According to HSE06-D3(BJ)//r2SCAN+rVV10, the etch step H2O2(g) → H2O (near the surface, with no covalent bond to it) + O (on the site's own Si and its neighbour H), with the surface's Si-H parted (the first reaction of H2O2 near the Si-Si back bond of (*Si)(*SiH)2SiH) on slab of Si(110) whose top-layer atoms are each capped with one H (1.25 nm² slab model) (remark: not checked against measurements) has a binding energy of the reactant to the surface (negative if bound) of -0.18 eV and a reaction energy from separated reactants to product of -4.43 eV. At the r2SCAN molecular dynamics level, a knocked-on nitrogen atom in BN (hexagonal BN structure, bonded to 3 B, 192-atom cell at 0 K, at r2SCAN+rVV10's lattice, kicked about 3° off [-1010], 3° from pointing at a bonded neighbour, on a line that passes 0.1 Å from the B atom 1.4 Å ahead, one trajectory after a recoil of 88.7 eV) shows a PKA displacement at t = 25.74 fs of 0.83 angstrom, a PKA displacement at t = 38.83 fs of 1.45 angstrom, a PKA displacement at t = 58.23 fs of 1.52 angstrom, a PKA displacement at t = 86.62 fs of 0.87 angstrom, a PKA displacement at t = 129.82 fs of 0.31 angstrom and a PKA displacement at t = 194.93 fs of 0.36 angstrom. According to RPBE, an adsorbed molybdenum cluster of 2 atoms on clean IrO2(110) (putative global minimum, unreacted with the surface) (remark: the same calculation in r2SCAN+rVV10 missed its lab check; may include a change of the surface itself; rests on an intact structure that is metastable against reacting with the surface; the thin slab distorts) has a binding energy per atom relative to isolated adatoms (positive = bound) of 0.47 eV, a ΔE for detaching one adatom to infinite separation on the surface of 0.94 eV, a formation energy per atom with respect to bulk metal of 0.86 eV and a mean adsorption energy per atom relative to free atoms (positive = exothermic) of 4.79 eV. At the rev-vdW-DF2 level, SiH4* → SiH3* + H* over Si-terminated CoSi2(111) in the presence of 6.3 CH2CHCH2 per nm² (lateral cell area: 1.12 nm²) (remark: not checked against measurements; the surface itself rearranges; the layer rearranges into a higher form than its reference, and a lower one may exist; the search may have missed a lower arrangement of the layer) shows a reaction energy for separately adsorbed reactants and products of 0.41 eV. According to TASK on r2SCAN geometries, C-doped cubic BN (F-43m) with 1.56% of the N sites substituted (1.3×10²¹ cm⁻³) (ordered neutral dopants, r2SCAN lattice parameters of the pristine host, site symmetry 3m, spin-orbit coupling neglected) (remark: not checked against measurements; another form is close in energy, and other methods may prefer it) has a shift on doping of the fourth-lowest level into which the valence band edge splits (minority spin) of 0.922 eV and a spectral weight of the fourth-lowest level into which the valence band edge splits (minority spin) of 12 %. At the PBEsol on r2SCAN geometries level, Os impurity in hexagonal B2Zr in #191 (chemical-potential range limited by precipitation of the pure elements or by vacancies forming spontaneously, without other compounds as competing phases) (remark: the same calculation in r2SCAN missed its lab check; may not be converged with the cell's size; this route is in doubt) shows an equilibrium activation energy for diffusion by the Zr vacancy mechanism, relative to its most stable site (Zr-rich limit) of 10.38 eV and an equilibrium activation energy for diffusion by the Zr vacancy mechanism, relative to its most stable site (B-rich limit) of 7.04 eV. According to PBEsol on HSE06 geometries, S on N's site next to a vacancy of N in wurtzite AlN in P63mc (charge +1, spin 1/2, about C1 symmetry, nucleus: Al with 3 N at 1.87 to 1.91 Å, 3.11 Å from the atom with the most spin) (remark: the isotropic part lacks core polarization) has an isotropic hyperfine parameter a for ²⁷Al of 177 MHz and a ²⁷Al dipolar hyperfine coupling b (A_∥ = a_iso + 2b) of 11.5 MHz. According to r2SCAN with half a core hole, an O atom (neighbours Zn at 1.95 Å (which has 4 O), Zn at 1.98 Å (4 O), Zn at 1.98 Å (4 O), Zn at 2.04 Å (4 O)) in In-Ga-Zn oxide (amorphous, 2:1:3 metal atomic ratio) (sample 4, generated by quenching, no defect introduced, smeared by 1 eV, energy axis anchored to the peak position measured for ZnO) (remark: such values missed their lab check; a learned potential made the glass) has a rising-edge energy at 0.25 Mb in the O K-edge absorption spectrum of 531.73 eV, an absorption-weighted mean photon energy ⟨E⟩ at the O K edge from 528 to 548 eV of 538.90 eV, a position of the 1st of 3 absorption peaks at the O K edge of 533.6 eV, an O K-edge XAS peak position (peak 2 of 3) of 537.5 eV and an E_peak (O K-edge absorption, peak 3 of 3) of 543.5 eV. According to r2SCAN + T-matrix and Boltzmann transport, a Br atom occupying a C lattice site in 3C-CSi (+1 charge state, 1 × 10²⁰ defects per cm³, excluding phonon scattering by free carriers) (remark: this method missed its lab check on dopants that give free carriers) has a mean inverse phonon lifetime at 2 THz from the defect mass difference alone of 0.45 ns⁻¹, a mean inverse phonon lifetime at 3 THz from the defect mass difference alone of 3.1 ns⁻¹, a mean inverse phonon lifetime at 4 THz from the defect mass difference alone of 16 ns⁻¹, a mean inverse phonon lifetime at 6 THz from the defect mass difference alone of 260 ns⁻¹, a mean inverse phonon lifetime at 8 THz from the defect mass difference alone of 110 ns⁻¹ and a mean inverse phonon lifetime at 12 THz from the defect mass difference alone of 63 ns⁻¹. According to r2SCAN+rVV10, the reaction Si-O + H2 → Si-H + H-O of one molecule with one Si-O bond in densified amorphous SiO2 (at one 1.62 Å bond picked as typical, with the attacked Si bonded to 4 O, and the leaving O to 2 Si at an angle of 137° to the bond, in the product) (remark: the glass is a bond-switching model) has a Bader charge on the attacked Si atom of 3.13 e, a Bader charge of the leaving oxygen of -1.45 e, a net atomic charge of the molecule's attacking H from Bader analysis of -0.65 e and an AIM charge on the hydrogen atom being transferred of 0.64 e. At the RPBE on rescaled r2SCAN geometries level, the V_Al–Cl complex in hexagonal AlCV2 in #194 (Al vacancy creation plus Cl insertion beside 3 V, chemical potentials set by Cl2 gas and pure aluminum) (remark: not checked against measurements) shows an energy of solution ΔE_sol (ZPE not included) of 2.49 eV and an energy of dissolution (r2SCAN ZPVE included) of 2.53 eV. According to DFT-r2SCAN, Mg migration by the interstitial mechanism in zinc-blende ZnS in F-43m (path: the lowest for long-range travel, charge +2) (remark: a rival form or path lies close; not checked against measurements) has a volume of migration, defined as +∂E_m/∂p of 2.7 Å³, a rate of change of the diffusion barrier with equibiaxial tensile strain in the (001) plane of -11 meV/%, a smallest signed change in migration barrier per unit tensile strain over all orientations, uniaxial stress along [110] of -22 meV/% and a highest change in migration barrier per unit tensile strain over all orientations, uniaxial stress along [110] of 12 meV/%. According to RPBE, Zr at the coincidence interface of Mo(110) with bcc Ta(110) (one solute atom per 0.63 nm², matched at 9:8 surface cells, rotated by 19.5°, Ta strained by 1.1% and 1.1%) (remark: the same calculation in r2SCAN missed its lab check; an idealized interface, with no sites tried inside the Ta; an atom of the conductor has entered the other material) has a change in ideal work of separation per segregant atom, Rice-Wang thermodynamic model, segregant on the Mo fracture surface (negative if embrittling) of -1.02 eV. At the transition-state theory with Eckart tunneling on r2SCAN-D4//ωB97X-D3(BJ) level, the vapor-phase conversion of MoF5 to Mo(CH3N(CH3)NH)F4 by protonolysis with (CH3)2NNH2 (byproduct HF) (remark: the same calculation in ωB97M-V missed its lab check on rates; overstated, as the saddle lies below the reactants) shows a log10 of the high-pressure-limit rate constant (cm³ molecule⁻¹ s⁻¹) at 100 °C of -9.5, a log10 of the high-pressure-limit rate constant (cm³ molecule⁻¹ s⁻¹) at 200 °C of -9.4, a log10 of the high-pressure-limit rate constant (cm³ molecule⁻¹ s⁻¹) at 300 °C of -9.7 and a log10 of the high-pressure-limit rate constant (cm³ molecule⁻¹ s⁻¹) at 400 °C of -10.3. At the RPBE//r2SCAN+rVV10 level, the reaction N-H* + WF6 → N-WF5* + HF (first ligand exchange) on β-Si3N4(10-10) slab with 4.5 NH2 and 4.5 NH surface sites per nm² (lateral cell size 1.32 nm²) (remark: not checked against measurements; includes a rearrangement of the surface; other bonds change too) shows an initial-state adsorption energy ΔE_ads (negative if energetically favourable) of 0.16 eV. At the optB86b-vdW level, a ZrSSe (Se-Zr-S from the bottom) on ZrSe2 bilayer with both layers on AbC sites (stacking sequence read from the bottom up, capital letters denote anions, lattice-matched by strain) (remark: not checked against measurements; sensitive to the choice of valence shells) shows a distance from the top atomic plane of the lower layer to the bottom atomic plane of the upper layer of 2.970 angstrom.